Relaxed structures from a DFT study of interstitial O near the interface of amorphous HfO2 on amorphous InGaZnO4

They can include metastable forms and reference structures, such as a clean host or a free molecule. Learned potentials proposed many of the starting structures, and made any amorphous part.

A periodic cell (Ga20Hf40In20O161Zn20, charge -2), relaxed in r2SCAN:
261
Lattice="11 0 0 0 11 0 0 0 26.3517" pbc="T T T"
O 7.87 1.066 0.032
O 6.035 8.392 0.111
In 1.678 9.319 0.263
O 5.155 0.062 0.465
O 4.305 5.734 0.453
Ga 0.805 4.34 0.723
O 3.401 8.282 0.68
In 9.501 2.143 0.946
O 10.331 5.617 0.905
Zn 5.213 2.014 0.987
O 0.142 7.987 1.117
O 7.576 9.822 1.535
Zn 6.917 7.471 1.62
O 7.128 5.41 1.703
O 0.662 10.325 1.844
In 1.832 1.052 1.93
In 9.621 9.541 1.902
In 4.803 9.576 1.857
O 0.673 2.83 1.971
O 1.778 5.355 2.003
Zn 7.228 0.598 2.159
O 3.619 2.137 2.174
O 6.632 2.416 2.271
Ga 8.932 5.528 2.265
In 3.595 6.574 2.301
O 8.733 7.467 2.303
Ga 0.585 6.771 2.458
O 9.209 0.872 2.717
O 9.186 3.68 2.665
O 5.314 7.76 2.794
O 3.144 10.46 2.82
Zn 2.914 3.749 2.897
Zn 6.184 4.149 2.965
O 1.906 7.862 3.075
O 4.469 4.8 3.436
Ga 1.515 9.642 3.548
O 5.807 10.879 3.491
Zn 4.186 0.953 3.724
O 10.409 5.953 3.665
In 0.057 3.852 3.809
Zn 8.186 2.433 3.946
O 10.289 9.286 3.942
O 1.183 0.653 4.117
O 7.587 6.015 4.514
O 1.948 3.947 4.577
In 9.084 7.592 4.597
In 10.172 0.363 4.68
O 3.549 6.725 4.763
In 5.717 7.277 4.806
O 6.68 3.259 4.93
O 7.288 8.691 4.877
Ga 6.806 10.409 4.958
O 10.136 2.632 5.196
O 8.17 0.665 5.345
O 3.732 1.743 5.407
O 1.948 9.444 5.358
In 3.584 4.782 5.562
Ga 7.171 4.784 5.831
Ga 2.869 7.975 5.909
In 2.072 0.54 6.125
Zn 5.407 2.075 6.159
O 5.563 5.615 6.299
O 4.585 8.469 6.368
O 6.03 0.045 6.518
O 9.758 7.554 6.619
O 10.95 10.691 6.557
Zn 0.344 8.755 6.852
Ga 10.588 3.056 6.957
O 8.333 4.72 7.214
O 1.76 7.409 7.237
Ga 7.738 0.922 7.263
O 10.96 4.774 7.438
O 1.024 1.92 7.588
O 3.189 4.658 7.597
O 3.28 10.596 7.635
O 6.494 2.312 7.692
Ga 9.588 6.088 7.738
Zn 5.33 7.004 7.663
Ga 5.108 9.87 7.652
O 9.235 2.097 7.803
O 6.414 8.521 7.96
Zn 1.559 5.701 8.169
O 8.485 10.597 8.347
In 10.465 0.386 8.493
In 7.857 3.518 8.935
O 0.757 9.558 8.894
In 8.018 8.718 9.138
Zn 2.018 2.271 9.172
O 8.289 6.54 9.154
Ga 2.553 10.051 9.229
Ga 4.143 4.562 9.254
O 4.735 6.367 9.342
O 10.841 6.612 9.329
O 5.428 10.697 9.364
O 3.904 2.74 9.498
Zn 5.523 1.596 9.552
O 3.736 8.778 9.881
O 7.374 1.879 10.116
O 6.144 4.33 10.133
O 2.489 5.454 10.133
Ga 0.202 8.281 10.12
O 2.333 0.482 10.327
O 9.279 3.992 10.415
O 10.254 0.888 10.467
Ga 9.682 5.782 10.622
In 6.525 6.371 10.609
Ga 3.278 7.123 10.627
O 9.524 8.838 10.64
O 6.692 8.554 10.898
Ga 5.152 9.663 10.86
O 1.412 2.79 10.964
In 8.385 0.585 11.239
O 1.624 7.959 11.241
Zn 0.795 0.589 11.61
In 3.425 1.943 11.631
Ga 1.701 4.472 11.645
O 5.359 1.436 11.729
Zn 6.474 3.028 11.798
O 8.315 6.301 11.797
O 0.023 5.279 11.927
O 4.651 6.801 11.971
O 3.471 4.033 12.186
In 9.824 3.266 12.349
In 8.672 8.367 12.558
O 4.56 9.672 12.604
O 0.345 9.963 12.606
O 7.988 2.131 12.838
Ga 4.506 5.259 12.949
O 8.167 10.45 12.922
Ga 1.108 8.348 13.053
O 10.766 1.606 13.187
O 6.203 4.505 13.212
O 2.592 0.977 13.305
Zn 5.581 8.274 13.394
O 2.063 6.669 13.534
O 10.465 7.507 13.466
O 1.202 3.915 13.62
Zn 7.799 5.767 13.724
Zn 10.179 10.765 13.835
O 7.257 7.633 13.86
O 9.428 4.556 14.021
Hf 0.247 5.698 14.14
Zn 3.404 10.329 14.056
Hf 1.39 2.108 14.445
Hf 7.399 1.001 14.541
O 1.966 8.889 14.723
O 4.3 5.511 14.794
O 5.648 2.254 15.059
O 4.716 8.261 15.203
Hf 3.034 7.103 15.304
O 8.928 10.9 15.327
Hf 5.734 4.228 15.39
O 0.646 0.314 15.519
O 8.383 2.364 15.696
O 7.377 5.238 15.72
O 6.096 10.836 15.687
O 2.854 2.585 15.848
O 0.062 2.784 15.942
O 1.671 5.621 15.887
O 10.212 6.008 15.932
O 3.388 10.724 16.006
Hf 9.218 4.248 16.194
Hf 9.964 1.134 16.536
Hf 4.514 1.273 16.5
Hf 5.83 9.047 16.706
Hf 1.335 9.752 16.664
O 7.513 8.076 16.899
O 2.409 7.867 17.139
O 10.819 8.277 17.107
O 5.406 4.259 17.334
Hf 1.759 3.36 17.466
Hf 0.598 6.421 17.451
O 10.888 4.338 17.666
O 5.068 7.386 17.822
O 10.453 10.606 17.808
O 5.832 1.457 18.033
O 8.313 4.6 17.971
Hf 6.739 6.089 18.106
Hf 9.037 8.759 18.109
O 9.323 1.983 18.276
O 3.462 2.293 18.262
O 2.263 10.296 18.309
O 5.109 9.893 18.495
O 7.953 10.405 18.545
O 2.11 5.143 18.579
O 1.024 2.001 18.675
Hf 3.538 8.5 18.98
Hf 5.206 3.216 19.145
O 8.103 7.18 19.166
Hf 9.81 3.777 19.298
O 10.571 6.134 19.316
Hf 9.649 0.424 19.62
Hf 6.288 0.24 19.726
Hf 2.541 0.854 19.669
O 5.829 5.296 19.676
O 1.644 7.779 19.672
O 9.956 8.923 19.963
O 6.832 2.508 20.155
O 4.54 1.267 20.368
Hf 1.36 5.769 20.375
O 8.622 4.781 20.544
O 0.494 0.158 20.592
O 4.248 7.585 20.621
O 2.978 9.92 20.591
O 9.68 2.196 20.745
O 0.4 4.043 20.741
O 4.155 3.828 20.791
O 8.082 0.165 20.904
Hf 9.227 6.701 20.897
Hf 0.772 9.12 21.021
O 2.244 1.994 21.384
O 5.952 9.919 21.428
Hf 4.644 5.726 21.58
Hf 7.502 3.552 21.73
O 0.13 7.031 21.748
O 7.867 7.827 21.849
Hf 0.354 2.243 21.874
O 2.523 5.948 21.987
Hf 4.155 9.223 22.245
Hf 4.095 2.334 22.326
O 6.476 5.208 22.283
Hf 7.871 9.779 22.382
O 2.05 8.695 22.593
O 10.034 9.551 22.565
O 3.998 0.218 22.838
O 6.13 2.425 22.865
O 8.912 5.654 22.862
O 5.053 7.383 23.07
O 8.696 2.889 23.228
O 4.108 4.285 23.216
O 0.565 0.816 23.448
O 0.37 3.4 23.525
Hf 1.488 6.976 23.456
Hf 7.195 6.737 23.566
O 8.472 0.128 23.986
O 7.202 8.783 24.102
O 3.207 2.109 24.291
Hf 9.64 4.429 24.335
Hf 10.349 10.419 24.375
O 3.931 9.261 24.503
O 6.072 0.33 24.575
Hf 7.293 1.995 24.565
O 0.049 6.029 24.603
O 2.908 6.347 24.695
Hf 4.074 0.234 24.872
O 5.835 5.848 24.898
O 0.571 8.635 24.884
Hf 1.147 2.062 25.009
Hf 3.945 4.363 25.186
O 8.434 6.378 25.256
Hf 4.53 7.424 25.36
O 8.152 3.648 25.547
O 5.501 3.079 25.728
Hf 7.215 10.041 25.799
O 10.749 0.804 25.914
O 10.662 3.341 25.93
Hf 10.098 7.285 25.866
O 9.243 9.261 25.894
O 2.193 3.697 26.003
O 2.334 0.38 26.114
Zn 6.767 4.812 26.269

A periodic cell (Ga20Hf40In20O161Zn20), relaxed in r2SCAN:
261
Lattice="11 0 0 0 11 0 0 0 26.3517" pbc="T T T"
O 7.869 1.056 0.049
O 6.058 8.411 0.107
In 1.729 9.329 0.228
O 4.386 5.727 0.438
O 5.177 0.099 0.459
Ga 0.88 4.365 0.708
O 3.442 8.282 0.674
In 9.516 2.195 0.877
O 10.378 5.616 0.863
Zn 5.233 2.041 0.989
O 0.217 7.983 1.111
O 7.626 9.802 1.533
Zn 6.989 7.541 1.613
O 7.189 5.46 1.697
In 4.833 9.591 1.826
O 0.743 10.326 1.828
In 1.882 1.068 1.898
In 9.697 9.595 1.85
O 0.776 2.883 1.986
O 1.853 5.399 1.97
Zn 7.264 0.624 2.058
O 3.661 2.173 2.188
Ga 9.008 5.54 2.221
In 3.652 6.619 2.221
O 6.633 2.456 2.329
O 8.803 7.489 2.303
Ga 0.665 6.796 2.466
O 9.254 0.892 2.64
O 9.228 3.685 2.623
O 5.366 7.779 2.796
O 3.19 10.471 2.832
Zn 2.935 3.793 2.88
Zn 6.185 4.235 2.891
O 1.984 7.859 3.137
O 4.496 4.889 3.447
O 5.839 10.902 3.389
O 10.463 5.942 3.607
Ga 1.583 9.649 3.568
Zn 4.215 0.965 3.713
Zn 8.145 2.485 3.831
In 0.096 3.869 3.789
O 10.361 9.348 3.907
O 1.222 0.671 4.088
In 9.157 7.636 4.512
In 10.194 0.427 4.594
O 1.989 4.017 4.582
O 7.677 6.029 4.56
In 5.816 7.228 4.77
Ga 6.846 10.421 4.824
O 3.678 6.832 4.928
O 7.324 8.701 4.928
O 6.771 3.296 5.014
O 8.171 0.718 5.226
O 10.182 2.683 5.205
O 3.735 1.781 5.391
O 2.067 9.482 5.423
In 3.638 4.812 5.544
Ga 7.264 4.829 5.895
Zn 5.438 2.186 6.049
In 2.015 0.681 6.089
Ga 2.987 8.04 6.073
O 5.966 0.111 6.309
O 5.611 5.594 6.284
O 10.173 7.466 6.324
O 10.974 10.794 6.499
O 4.768 8.477 6.669
Zn 0.436 8.855 6.764
Ga 10.599 3.142 6.954
Ga 7.74 1.017 7.08
O 0.007 4.851 7.449
O 8.324 4.871 7.394
Ga 4.878 10.148 7.443
O 1.921 7.518 7.462
O 0.984 1.993 7.598
O 3.278 4.616 7.602
Ga 9.656 6.239 7.595
O 6.446 2.263 7.705
Zn 5.248 6.872 7.696
O 3.147 10.745 7.697
O 9.186 2.2 7.767
O 8.165 7.581 7.873
Zn 1.671 5.676 8.073
O 8.451 10.657 8.089
In 10.397 0.441 8.439
O 6.952 7.125 8.646
O 0.578 9.562 8.837
In 7.786 3.483 8.934
O 5.756 10.376 9.02
Zn 1.989 2.28 9.173
In 7.582 9.194 9.232
Ga 2.371 9.993 9.231
Ga 4.136 4.531 9.32
Zn 5.499 1.388 9.41
O 4.526 6.439 9.374
O 10.371 6.672 9.356
O 3.906 2.667 9.533
O 3.623 8.897 9.999
O 6.07 4.451 10.068
O 2.392 5.397 10.145
Ga 10.9 8.353 10.076
O 2.131 0.458 10.275
O 7.168 1.954 10.272
O 10.088 0.944 10.421
O 9.049 3.968 10.565
Ga 3.121 7.149 10.594
O 9.258 9.038 10.597
In 6.296 6.528 10.695
Ga 9.682 5.683 10.761
O 1.338 2.744 10.966
O 6.478 8.708 11.014
O 1.388 7.925 11.106
Ga 4.928 9.819 11.064
O 5.053 0.651 11.258
In 8.299 0.635 11.351
Zn 0.638 0.594 11.566
In 3.379 1.806 11.558
O 8.219 6.433 11.584
Zn 6.71 3.299 11.714
Ga 1.708 4.393 11.663
O 0.006 5.194 11.933
O 4.503 6.747 11.957
O 3.513 3.889 12.13
In 9.845 3.213 12.425
In 8.602 8.437 12.549
O 0.235 9.932 12.561
O 4.27 9.436 12.77
O 7.909 2.153 12.882
Ga 4.434 5.2 12.928
Ga 1.041 8.322 12.985
O 8.023 10.481 13.008
O 6.181 4.535 13.145
O 10.771 1.555 13.199
O 2.634 0.992 13.318
O 10.384 7.466 13.378
O 2.006 6.678 13.459
Zn 5.511 8.245 13.497
O 1.209 3.908 13.605
Zn 7.78 5.766 13.72
O 7.21 7.588 13.795
O 9.39 4.575 13.985
Zn 10.275 10.719 13.965
Hf 0.224 5.701 14.136
Zn 3.294 10.309 14.148
Hf 1.43 2.107 14.465
Hf 7.41 0.955 14.618
O 1.854 8.855 14.727
O 4.246 5.487 14.751
O 5.647 2.247 15.062
Hf 2.983 7.123 15.275
O 4.708 8.2 15.318
Hf 5.68 4.222 15.409
O 8.962 10.873 15.378
O 0.663 0.307 15.513
O 8.418 2.345 15.717
O 7.351 5.194 15.673
O 6.085 10.82 15.718
O 2.875 2.602 15.846
O 1.642 5.644 15.838
O 0.084 2.787 15.925
O 10.191 6.003 15.912
O 3.35 10.72 16.053
Hf 9.19 4.252 16.201
Hf 4.517 1.255 16.523
Hf 9.993 1.151 16.571
Hf 1.305 9.732 16.714
Hf 5.833 9.033 16.776
O 7.513 8.049 16.916
O 2.396 7.853 17.133
O 10.799 8.257 17.123
O 5.387 4.271 17.339
Hf 0.589 6.407 17.449
Hf 1.762 3.351 17.477
O 10.881 4.332 17.653
O 10.477 10.601 17.817
O 5.085 7.399 17.908
O 5.846 1.464 18.032
O 8.304 4.611 17.963
Hf 9.036 8.753 18.132
Hf 6.744 6.101 18.151
O 9.329 1.982 18.296
O 3.466 2.277 18.261
O 2.247 10.266 18.345
O 5.098 9.918 18.519
O 2.108 5.143 18.554
O 7.955 10.402 18.55
O 1.023 1.978 18.652
Hf 3.54 8.496 19.012
Hf 5.212 3.209 19.154
O 8.114 7.183 19.192
Hf 9.823 3.782 19.309
O 10.583 6.126 19.318
Hf 9.666 0.421 19.639
Hf 6.306 0.248 19.744
Hf 2.553 0.842 19.68
O 5.84 5.287 19.699
O 1.659 7.772 19.682
O 9.975 8.935 19.968
O 6.84 2.499 20.158
O 4.554 1.272 20.368
Hf 1.383 5.767 20.375
O 8.631 4.782 20.545
O 0.509 0.169 20.605
O 2.994 9.923 20.608
O 0.423 4.034 20.72
O 4.261 7.592 20.653
O 9.685 2.204 20.763
O 4.157 3.83 20.787
O 8.104 0.17 20.915
Hf 9.257 6.696 20.914
Hf 0.79 9.123 21.036
O 2.265 1.997 21.377
O 5.979 9.924 21.438
Hf 4.672 5.719 21.589
Hf 7.525 3.539 21.733
O 0.162 7.028 21.747
Hf 0.377 2.24 21.871
O 7.897 7.833 21.851
O 2.548 5.933 21.986
Hf 4.117 2.334 22.318
O 6.513 5.205 22.282
Hf 4.179 9.225 22.252
Hf 7.896 9.783 22.391
O 2.078 8.691 22.597
O 10.068 9.556 22.563
O 4.022 0.223 22.832
O 6.15 2.418 22.866
O 8.961 5.661 22.863
O 5.088 7.388 23.087
O 4.151 4.293 23.209
O 8.693 2.916 23.266
O 0.607 0.819 23.446
O 0.394 3.404 23.513
Hf 1.532 6.967 23.452
Hf 7.247 6.73 23.556
O 8.508 0.124 24.002
O 7.253 8.766 24.113
O 3.253 2.121 24.284
Hf 9.685 4.433 24.35
Hf 10.391 10.429 24.368
O 3.955 9.268 24.509
O 6.113 0.31 24.558
Hf 7.291 2.005 24.581
O 0.093 6.031 24.595
O 2.954 6.345 24.701
Hf 4.115 0.245 24.862
O 5.892 5.84 24.882
O 0.608 8.64 24.878
Hf 1.196 2.073 24.997
Hf 4.008 4.361 25.177
O 8.482 6.351 25.263
Hf 4.583 7.425 25.324
O 8.242 3.607 25.632
O 5.57 3.066 25.712
Hf 7.262 10.032 25.785
O 10.778 0.826 25.91
O 10.75 3.36 25.92
Hf 10.152 7.287 25.863
O 9.295 9.265 25.903
O 2.264 3.698 26.002
O 2.372 0.398 26.102
Zn 6.871 4.861 26.247

A periodic cell (Ga20Hf40In20O161Zn20), relaxed in r2SCAN:
261
Lattice="11 0 0 0 11 0 0 0 26.3517" pbc="T T T"
O 7.866 1.057 0.041
O 6.052 8.416 0.099
In 1.743 9.332 0.211
O 4.392 5.725 0.434
O 5.18 0.102 0.451
Ga 0.895 4.366 0.707
O 3.447 8.281 0.673
O 10.394 5.611 0.84
In 9.507 2.206 0.857
Zn 5.239 2.041 0.982
O 0.228 7.991 1.101
O 7.628 9.811 1.525
Zn 6.964 7.495 1.568
O 7.183 5.432 1.682
In 4.852 9.587 1.818
In 9.713 9.646 1.795
O 0.772 10.332 1.818
In 1.898 1.076 1.887
O 0.809 2.897 1.999
O 1.856 5.412 1.972
Zn 7.27 0.629 2.053
O 3.673 2.183 2.188
Ga 9.013 5.521 2.168
In 3.653 6.617 2.212
O 8.792 7.469 2.205
O 6.641 2.458 2.325
Ga 0.671 6.813 2.459
O 9.262 0.911 2.626
O 9.24 3.684 2.608
O 5.369 7.766 2.787
O 3.215 10.478 2.826
Zn 2.93 3.793 2.895
Zn 6.177 4.228 2.892
O 1.989 7.867 3.141
O 5.847 10.908 3.378
O 4.498 4.889 3.464
O 10.449 5.959 3.579
Ga 1.626 9.659 3.566
Zn 4.231 0.974 3.707
Zn 8.155 2.486 3.824
In 0.095 3.887 3.785
O 10.314 9.37 3.846
O 1.236 0.651 4.09
In 9.092 7.661 4.369
In 10.197 0.419 4.579
O 1.98 4.031 4.591
O 7.67 6.025 4.552
In 5.795 7.213 4.771
Ga 6.844 10.419 4.813
O 3.676 6.828 4.937
O 7.298 8.692 4.902
O 6.778 3.286 5.015
O 8.178 0.699 5.23
O 10.175 2.686 5.192
O 3.745 1.79 5.384
O 2.111 9.476 5.433
In 3.642 4.813 5.561
Ga 7.257 4.825 5.888
In 2.034 0.698 6.092
Zn 5.447 2.174 6.058
O 10.285 7.593 6.116
Ga 3.029 8.024 6.117
O 5.964 0.093 6.304
O 5.627 5.604 6.319
O 10.987 10.823 6.498
O 4.802 8.456 6.701
Zn 0.539 8.932 6.779
Ga 10.595 3.099 6.947
Ga 7.736 0.973 7.088
O 9.125 7.647 7.088
O 8.265 4.798 7.433
O 10.995 4.837 7.435
O 1.898 7.491 7.45
Ga 4.883 10.137 7.457
O 0.993 1.999 7.598
O 3.238 4.523 7.587
O 6.444 2.219 7.714
O 3.145 10.728 7.701
O 9.186 2.167 7.778
Ga 9.606 6.034 7.793
Zn 5.539 6.931 7.757
Zn 1.7 5.652 8.082
O 8.452 10.608 8.092
In 10.391 0.415 8.456
O 7.174 7.19 8.75
O 0.58 9.537 8.835
In 7.752 3.424 8.968
O 5.761 10.373 9.027
Zn 1.994 2.289 9.174
In 7.577 9.135 9.222
Ga 2.376 9.989 9.25
Ga 4.151 4.522 9.285
O 4.489 6.422 9.283
Zn 5.473 1.356 9.428
O 10.302 6.616 9.449
O 3.909 2.657 9.539
O 3.634 8.89 9.998
O 6.058 4.445 10.053
O 2.372 5.381 10.127
Ga 10.89 8.331 10.087
O 2.115 0.458 10.271
O 7.137 1.923 10.301
O 10.073 0.931 10.429
Ga 3.132 7.128 10.549
O 8.99 3.955 10.618
In 6.299 6.562 10.602
O 9.258 9.021 10.604
Ga 9.614 5.669 10.878
O 1.334 2.738 10.968
O 1.391 7.908 11.086
O 6.492 8.755 11.086
Ga 4.92 9.808 11.097
O 5.026 0.637 11.281
In 8.284 0.606 11.359
Zn 0.631 0.592 11.574
In 3.369 1.812 11.565
Zn 6.719 3.309 11.727
Ga 1.701 4.388 11.665
O 8.152 6.413 11.673
O 4.517 6.732 11.901
O 10.991 5.162 11.962
O 3.501 3.894 12.134
In 9.825 3.188 12.468
In 8.563 8.431 12.56
O 0.251 9.928 12.567
O 4.229 9.4 12.783
O 7.9 2.135 12.895
Ga 4.446 5.207 12.904
Ga 1.039 8.308 12.973
O 8.062 10.481 13.039
O 10.77 1.538 13.214
O 6.175 4.518 13.165
O 2.63 0.987 13.321
O 10.377 7.45 13.353
O 1.999 6.671 13.454
Zn 5.51 8.242 13.497
O 1.208 3.898 13.619
Zn 7.75 5.783 13.741
O 7.206 7.62 13.873
O 9.377 4.574 14.004
Zn 10.258 10.699 13.965
Hf 0.221 5.693 14.142
Zn 3.275 10.3 14.153
Hf 1.433 2.099 14.473
Hf 7.414 0.953 14.636
O 4.242 5.497 14.731
O 1.838 8.842 14.735
O 5.649 2.244 15.074
Hf 2.977 7.12 15.271
O 4.697 8.2 15.326
Hf 5.663 4.223 15.407
O 8.962 10.867 15.403
O 0.662 0.301 15.521
O 8.425 2.344 15.724
O 7.336 5.193 15.691
O 6.08 10.816 15.723
O 2.881 2.601 15.849
O 1.641 5.638 15.842
O 0.089 2.785 15.933
O 10.189 6.005 15.918
O 3.342 10.718 16.055
Hf 9.185 4.253 16.206
Hf 4.516 1.249 16.526
Hf 10 1.149 16.579
Hf 1.304 9.727 16.715
Hf 5.833 9.026 16.772
O 7.512 8.04 16.926
O 2.394 7.846 17.137
O 10.797 8.255 17.127
O 5.37 4.273 17.339
Hf 0.59 6.407 17.45
Hf 1.762 3.351 17.477
O 10.88 4.333 17.655
O 10.478 10.599 17.83
O 5.085 7.398 17.912
O 5.849 1.466 18.032
O 8.303 4.608 17.971
Hf 6.747 6.101 18.143
Hf 9.035 8.752 18.135
O 9.329 1.983 18.302
O 3.465 2.272 18.263
O 2.247 10.262 18.348
O 5.097 9.92 18.514
O 2.11 5.14 18.556
O 7.955 10.401 18.557
O 1.022 1.978 18.655
Hf 3.542 8.496 19.006
Hf 5.211 3.212 19.149
O 8.116 7.178 19.194
Hf 9.825 3.784 19.311
O 10.587 6.123 19.32
Hf 9.664 0.425 19.642
Hf 6.306 0.25 19.74
Hf 2.553 0.841 19.677
O 5.843 5.287 19.698
O 1.663 7.77 19.683
O 9.974 8.919 19.975
O 6.84 2.503 20.156
O 4.555 1.273 20.368
Hf 1.387 5.765 20.374
O 0.507 0.168 20.607
O 8.639 4.787 20.551
O 2.994 9.923 20.608
O 0.427 4.033 20.723
O 4.263 7.595 20.653
O 9.685 2.207 20.767
O 4.154 3.834 20.781
O 8.101 0.174 20.917
Hf 9.26 6.705 20.912
Hf 0.793 9.122 21.031
O 2.266 1.996 21.376
O 5.978 9.924 21.436
Hf 4.677 5.721 21.581
Hf 7.526 3.545 21.726
O 0.166 7.028 21.748
Hf 0.379 2.243 21.869
O 7.894 7.834 21.85
O 2.553 5.936 21.985
Hf 4.178 9.225 22.247
Hf 4.119 2.336 22.31
O 6.516 5.21 22.281
Hf 7.892 9.784 22.387
O 2.078 8.694 22.597
O 10.064 9.557 22.561
O 4.021 0.224 22.828
O 6.153 2.42 22.864
O 8.966 5.669 22.868
O 5.087 7.394 23.089
O 4.155 4.295 23.201
O 8.696 2.925 23.261
O 0.612 0.822 23.445
Hf 1.533 6.969 23.446
O 0.398 3.406 23.513
Hf 7.252 6.732 23.557
O 8.511 0.134 23.996
O 7.261 8.769 24.114
O 3.261 2.128 24.281
Hf 9.694 4.438 24.348
Hf 10.394 10.432 24.358
O 6.115 0.31 24.547
O 3.947 9.271 24.511
Hf 7.302 1.999 24.566
O 0.093 6.039 24.591
O 2.953 6.342 24.701
Hf 4.118 0.249 24.854
O 5.892 5.841 24.878
O 0.607 8.646 24.872
Hf 1.201 2.073 24.996
Hf 4.009 4.361 25.166
O 8.481 6.354 25.267
Hf 4.58 7.424 25.313
O 8.256 3.599 25.634
O 5.578 3.072 25.71
Hf 7.259 10.037 25.781
O 10.778 0.826 25.91
O 10.763 3.359 25.921
Hf 10.151 7.292 25.862
O 9.299 9.278 25.899
O 2.273 3.696 26.001
O 2.377 0.409 26.094
Zn 6.852 4.829 26.233
